Within CCSD(T)//ωB97X-D3(BJ), gaseous VI2 (name: vanadium diiodide) (remark: not checked against measurements; an electronic state is unsure; probably a little low, as the bonds to iodine come out too short) is found to have a VEA of 1.74 eV.